Computed values

formula; symmetry; system; method; work function [eV]
TiC (titanium(IV) carbide); -; (001)-oriented slab, film thickness ~11 Å; PBEsol; 4.67
C54 TiGe2; Fddd; (100) surface, 6.2 Å film; r²SCAN; 4.13